* trigonal Pd2Cu2InSnBi2 (P3m1): r2SCAN lattice constant a 4.216 Å, lattice constant c 10.74 Å, density 9.954 g/cm³, mean distance to the nearest neighbour 2.689 Å, shortest distance from Bi to its first shell of neighbours 2.762 Å, longest distance from Bi to its first shell of neighbours 2.833 Å
* tetragonal ordered Sn0.5Ge0.5 (I-4m2): MACE-MPA-0 (machine-learned potential) lowest optical phonon at the zone centre (negative if imaginary) 41.46 cm⁻¹